Simulation summary

r2SCAN+rVV10 run on (010) 180° DW in polar Pca21-phase Hf0.929Ti0.071O2, tetragonal pattern in antiphase across the wall, in-register polar layers, local Pbca (space group 61) arrangement, 168-site random-alloy model, one configuration only finished: lattice constant a (of a single domain) = 5.221 Å, lattice constant b (of a single domain) = 4.996 Å, lattice constant c (of a single domain) = 5.027 Å